{"formula": "Ba2H3I(11-20) surface", "sg": "P-3m1", "case": "film thickness 11.1 Å", "xc": "DFT (PBEsol)", "conduction band minimum below the vacuum level [eV]": 1.26}
{"formula": "In2Rb2Se3S", "sg": "Pm", "xc": "vdW-DF-cx", "remark": "doubtful: it includes the strain energy of another functional's geometry", "mixing enthalpy with respect to R-3m RbInS2 and R-3m RbInSe2 [meV/atom]": 6.480}
{"formula": "Nb3KRb2O9", "sg": "P3m1", "xc": "N12", "C44 [GPa]": 26.67, "Poisson's ratio (Voigt–Reuss–Hill average)": 0.358, "longitudinal wave speed c_L in a polycrystal [km/s]": 5.153, "aggregate shear-wave velocity V_S [km/s]": 2.424, "Debye temperature Θ_D from the average sound velocity [K]": 343.4}
{"formula": "Sb6Se4Te5", "sg": "P-1", "case": "neutral interstitial H, vs. pure elements, 30 atoms/cell", "xc": "MS-PBEl", "remark": "doubtful: it includes the strain energy of another functional's geometry", "ΔE_f [eV]": 1.05}